First-principles data

Sc3NiC4 (No. 71) was studied in r2SCAN+rVV10, where its formation energy equals -0.6 eV per atom.
CsCd4Sb2I3 (No. 115) was studied in r2SCAN+rVV10, where its formation energy equals -0.6 eV per atom.
Within DFT (r2SCAN), PbTaSe2 (P-6m2) is found to have a formation energy of -0.7 eV per atom.
ZnTiN2 (No. 115) was studied in DFT (r2SCAN), where its formation energy equals -1.0 eV per atom.
Within DFT (r2SCAN), MnRuAs (No. 194) is found to have a formation energy of -0.2 eV per atom.
Within DFT (r2SCAN), LaPd2Si2 (No. 139) is found to have a formation energy of -1.0 eV per atom.
Ti2CoAl3 (No. 123) was studied in DFT (r2SCAN), where its formation energy equals -0.5 eV per atom.
Within DFT (r2SCAN), Al3BC3 (No. 194) is found to have a formation energy of -0.2 eV per atom.